Computed values

At the HISS level, the •C≡Si3 defect near the interface of SiO$_2$ on polar-face 4H-SiC in model 3 (interface 2 (SiO$_2$ on the carbon face, (000$\bar{1}$), of 4H-SiC), 0.9 Å into the 4H-SiC) (remark: one site in one model; one charge is only metastable; the same calculation in HSE06 failed its lab check) shows a position of the +1/0 charge transition level relative to the valence-band maximum of 4H-SiC of -0.19 eV.